Simulation summary

cluster of 2 Al atoms on Si(111) terminated by a single H on each top Si atom, lowest-energy structure found, unreacted with the surface by rev-vdW-DF2 (remark: the same calculation in r2SCAN+rVV10 missed its lab check; rests on an intact structure that is metastable against reacting with the surface) => island binding energy per atom with respect to well-separated adatoms (> 0 if bound) 0.42 eV, E_(N−1) + E_1 − E_N (adsorbed clusters and isolated adatom) 0.83 eV, E_f/atom, referenced to the bulk metal 2.06 eV, binding energy per atom relative to free atoms (positive = bound) 1.29 eV
As vacancy near the interface of Al2O3 on cation-terminated In0.5Ga0.5As(001), 1.9 Å into the In0.5Ga0.5As from interface 2, the lower cation-terminated (001) face of In0.5Ga0.5As against Al2O3, at a site bonded to 2 Ga + 2 In, Fermi level at the VBM of In0.5Ga0.5As, against grey As by r2SCAN meta-GGA (remark: one site in one model; the defect moves or rebonds away from this site; not checked against measurements) => formation energy (q = +3) 2.02 eV, formation energy (q = +2) 2.18 eV
hydrolysis of the Si–Ge bond in the SiGe cluster model SiH2(GeH3)-GeH3 by H2O in aqueous solution, associative mechanism, in pure water, 3 extra water molecules treated explicitly by DLPNO-CCSD(T)/CBS//B3LYP-D4 plus ωB97M-V/SMD solvation (remark: this method missed its lab check; in ωB97M-V/SMD it lies below a neighboring minimum, so is no barrier from that side) => ΔG‡(TS1) relative to separated reactants (Si–O formation + 2 H transfers, 25 °C) 124.1 kJ mol⁻¹
reaction Ta(OH)3(g) + e⁻ → Ta(OH)2⁺(g) + OH⁻(g) + e⁻ by ωB97M-V//ωB97X-D3(BJ) (remark: not checked against measurements; a ground state's spin is unsure) => thermochemical threshold at 0 K 10.61 eV
brookite TiO2:Te (2 Te_Ti in 8 f.u.), single SQS, relaxed to zero stress by GGA-PBEsol (remark: the same calculation in r2SCAN+rVV10 missed its lab check; these methods wrongly put other TiO2 phases below rutile; the brookite cell's phonons weren't tested) => ΔE vs. rutile -36.9 meV per formula unit
hydroxylated α-quartz SiO2(0001) (9.7 geminal silanols per nm²) with 9.7 OH per nm² exchanged for F, cell area 1.44 nm² by r2SCAN+rVV10 (remark: from a provisional projection) => pre-modification mean ICOHP of the back bonds to O that survive, at surface Si that becomes bonded to 2 added F -8.92 eV, average Si-O back-bond ICOHP after surface modification (unbroken bonds, surface Si with 2 added F) -9.16 eV
α-Al2O3 [R-3c], interstitial Zn, in the growth that favours it most, with chemical potentials relative to the elements of 0 eV for Zn by r2SCAN with HSE06 band edges (remark: a lower state may be missing; not checked against measurements) => defect formation enthalpy with the Fermi energy at midgap 5.27 eV
H-elimination step cyclo[C(CH2CH3)CH(O)CHCHCHCH]* → cyclo[C(CH2CH2)CH(O)CHCHCHCH]* + H* on an Ru(10-15) slab by harmonic transition-state theory on optB88-vdW//rev-vdW-DF2 (remark: the same calculation in rev-vdW-DF2 missed its lab check on barriers) => lg(k_fwd/s⁻¹) at 200 °C 8.3, lg(k_fwd/s⁻¹) at 300 °C 9.0, lg(k_fwd/s⁻¹) at 400 °C 9.6, log10(k_rev/s⁻¹) at 300 °C, per site at unit coverages 5.4
gaseous Ir(C5Me5)(CO), name: carbonyl(pentamethylcyclopentadienyl)iridium by ωB97X-D3(BJ) (remark: a ground state's spin is unsure) => Hirshfeld partial charge on iridium 0.00 e, Hirshfeld charge on the pentamethylcyclopentadienyl ligand 0.10 e, Hirshfeld partial charge on the carbonyl (CO) ligand -0.10 e, Hirshfeld ρ_s(Ir) 1.31, Hirshfeld spin population on the pentamethylcyclopentadienyl ligand 0.45, Hirshfeld spin on the bound CO 0.24
ZnO in the flat-layer P6_3/mmc-type hexagonal structure (planarity imposed), 16.7% of cation sites occupied by Mg, in-plane lattice fixed to that of wurtzite (0001) at -2% biaxial strain, one Zn40Mg8O48 special quasirandom structure by GGA-PBEsol (remark: not checked against measurements) => energy referenced to the wurtzite film 318.0 meV per formula unit
O-site H (H_O) in a low-density amorphous InGaZnO4 model (5.24 g/cm³), Fermi level at E_c, μ referenced to ½E[O2] and ½E[H2] by HSE06 hybrid DFT (remark: a learned potential made the glass; not checked against measurements; some of its traps are shallow in r2SCAN, and may ionise in a larger cell) => standard deviation of the formation energy over sites, charge state -1 0.51 eV
amorphous phase of In-Ga-Zn-O with 4:1:1 cation stoichiometry, Ga atom (bonded to 6 O at 1.88 to 2.30 Å), defect-free, melt-quenched sample 4 by LAK on r2SCAN geometries (remark: such values missed their lab check; a learned potential made the glass) => C_Q (e²qQ/h) of ⁷¹Ga -22.3 MHz